Compound, Symmetry, Case, Functional, Remark, Surface energy [J/m2]
Mo5Cr11, Pm, (120) surface plane, r2SCAN+rVV10, -, 3.18
Hf4GaSi, P4/mcc, (210) surface plane, r2SCAN, -, 2.39
β-SrAl2O4, P6_3, (11-20) surface plane, r2SCAN, -, 1.49
GdPdSi3, P2/m, (110) surface plane, r2SCAN+rVV10, -, 1.44
ScAl2B6, P6/mmm, (0001) surface plane, r2SCAN, -, 1.61
NaBaB12, Fm-3m, (311) surface, r2SCAN, -, 2.00
Cu2Al, P6_3/mmc, (11-20) surface plane, r2SCAN, -, 1.40
Mg2CdZn2S5, Cmc21, (530) surface, r2SCAN, -, 0.54
YSb3Te6, P2_1/m, (001) surface plane, r2SCAN+rVV10, -, 0.29
CsCOF3, P21/c, (10-1) surface, r2SCAN+rVV10, -, 0.20
Ag6Au7, R-3m, (10-17) surface plane, r2SCAN, -, 0.81
Sc5As2, C2/c, (311) surface plane, r2SCAN, -, 1.18
Ho3CrO6, R-3, (21-31) surface plane, r2SCAN, may be polar, 1.48
Ba4Bi2O, I4mm, (112) surface plane, r2SCAN, -, 0.52
HfZnAl2, Cmcm, (010) surface plane, r2SCAN, -, 1.53
SrMg5Sn2, Immm, (121) surface plane, r2SCAN, -, 0.62
Ge5Te6, C2/m, (22-1) surface, r2SCAN+D4, -, 0.32
Sc2Fe3Si, P63/mmc, (10-10) surface, r2SCAN, -, 2.04
HfZr2N4, Pnma, (100) surface, r2SCAN, may be polar, 1.78
MgCdZn2O4, Pmn21, (230) surface, r2SCAN, -, 1.14
Ti2WIn, Fm-3m, (331) surface plane, r2SCAN, -, 2.20
Tm3NiRhIn4, P-6, "(20-21) surface plane, no spin", r2SCAN+rVV10, -, 1.50
CaGa2, P6_3/mmc, (10-13) surface plane, r2SCAN+rVV10, -, 1.17
Ba2Bi, I4/mmm, (112) surface plane, r2SCAN+rVV10, -, 0.51